DFT results

At the HSE06 hybrid DFT level, WCu2 (P6/mmm) (on the lattice of TiCu2) shows a density of states within about 0.2 eV of the Fermi level of 0.772 states/eV per atom.

At the DFT (PBEsol) level, A15 Ta3Au (Pm-3n) (-0.5% uniaxial strain along [001]) shows a density of states within about 0.2 eV of the Fermi level of 1.466 states/eV per atom, an energy relative to the unstrained cell of 0.459 meV/atom and a uniaxial stress, positive in tension of -1.815 GPa.

At the GFN1-xTB (tight binding) level, niobium disulphide (R-3m, rhombohedral) (at 1 GPa) shows a density of states within about 0.2 eV of the Fermi level of 1.056 states/eV per atom and a mean Fermi velocity of 2.049 10⁵ m/s.

At the HSE06 hybrid DFT level, Al2ZnCu4Zr (P4/mmm, tetragonal) shows a density of states within about 0.2 eV of the Fermi level of 0.257 states/eV per atom.

At the DFT-LDA level, Fe3Al2Sn (P-3m1) shows a density of states within about 0.2 eV of the Fermi level of 0.992 states/eV per atom, a spin polarisation near the Fermi level of -59.09 % and a largest spin moment on one atom of 0.512 μB.

According to vdW-DF, IrCoSi2 (Pmn21) has a density of states within about 0.2 eV of the Fermi level of 0.397 states/eV per atom.

At the HSE06 hybrid DFT level, In2Ir (Fm-3m, cubic) shows a density of states within about 0.2 eV of the Fermi level of 0.423 states/eV per atom and a mean Fermi velocity of 9.858 10⁵ m/s.

At the r2SCAN+rVV10 level, Co4IrNb (F-43m, cubic) shows a density of states within about 0.2 eV of the Fermi level of 0.895 states/eV per atom, a spin polarisation near the Fermi level of -57.37 % and a largest spin moment on one atom of 1.936 μB.

According to r2SCAN+SOC, VTaC (P31m, trigonal) has a density of states within about 0.2 eV of the Fermi level of 0.415 states/eV per atom.

According to DFT (PBEsol), HfFe4Si3 (P4/mmm, tetragonal) (-3% biaxial strain in the (001) plane, other dimensions held) (remark: doubtful: the average over energy may be far from the value at the Fermi level itself, and can even change the other way) has a density of states within about 0.2 eV of the Fermi level of 0.300 states/eV per atom.

According to DFT-LDA, B33 TiNi (Cmcm, orthorhombic) (-0.5% biaxial strain in the (001) plane) has a density of states within about 0.2 eV of the Fermi level of 0.724 states/eV per atom and a mean Fermi velocity of 2.079 10⁵ m/s.

According to HSE06 hybrid DFT, Sc2NS (P63/mmc) has a density of states within about 0.2 eV of the Fermi level of 0.331 states/eV per atom.

According to DFT (PBEsol), Rh2MgSrN2 (P4/mmm, tetragonal) has a density of states within about 0.2 eV of the Fermi level of 0.465 states/eV per atom.

According to r2SCAN meta-GGA, Ru3ZrB (Pm-3m, cubic) has a density of states within about 0.2 eV of the Fermi level of 0.441 states/eV per atom.

At the HSE06 hybrid DFT level, InScCaMg (F-43m, cubic) shows a density of states within about 0.2 eV of the Fermi level of 0.463 states/eV per atom, a mean Fermi velocity of 4.408 10⁵ m/s, a shear modulus (Hill average) of 30.54 GPa, a Young's modulus (Hill average) of 75.11 GPa, an elastic constant C11 of 65.73 GPa and an elastic constant C12 of 36.57 GPa.

At the r2SCAN+SOC level, Au2CrO2 (P-3m1) (remark: doubtful) shows a density of states within about 0.2 eV of the Fermi level of 0.366 states/eV per atom.

According to OFR2, ordered SnSi1.5Ge0.5C2 (P3m1, trigonal) (+0.5% uniaxial strain along [11-20]) has a density of states within about 0.2 eV of the Fermi level of 0.097 states/eV per atom.

At the LAK level, Ru2MoNb3 (Cmmm, orthorhombic) (+0.75% biaxial strain in the (001) plane) shows a density of states within about 0.2 eV of the Fermi level of 0.610 states/eV per atom.

At the LAK level, Li2MgIn (Fm-3m) shows a density of states within about 0.2 eV of the Fermi level of 0.285 states/eV per atom and a mean Fermi velocity of 10.86 10⁵ m/s.

At the rev-vdW-DF2 level, ScLaC (Pmmn, orthorhombic) shows a density of states within about 0.2 eV of the Fermi level of 1.050 states/eV per atom.

According to DFT (PBEsol), AlZnY2 (Fm-3m, cubic) has a density of states within about 0.2 eV of the Fermi level of 0.631 states/eV per atom, a mean Fermi velocity of 3.587 10⁵ m/s, a Drude plasma energy (mean over directions) of 3.255 eV and a resistivity times mean free path, ρλ (mean over directions) of 19.52 10⁻¹⁶ Ω m².

According to HSEsol, Nb2TaSi2C5 (P3m1, trigonal) has a density of states within about 0.2 eV of the Fermi level of 0.194 states/eV per atom.

According to HSE06 hybrid DFT, AlIr (P3m1, trigonal) (on the lattice of NiAl) has a density of states within about 0.2 eV of the Fermi level of 0.360 states/eV per atom.

According to DFT (PBEsol), NiAgY (Imma, orthorhombic) has a density of states within about 0.2 eV of the Fermi level of 0.671 states/eV per atom, a shear modulus (Hill average) of 39.26 GPa, a Young's modulus (Hill average) of 105.1 GPa, a Drude plasma energy (mean over directions) of 3.815 eV, a resistivity times mean free path, ρλ (mean over directions) of 13.64 10⁻¹⁶ Ω m² and a Poisson's ratio (Hill average) of 0.339.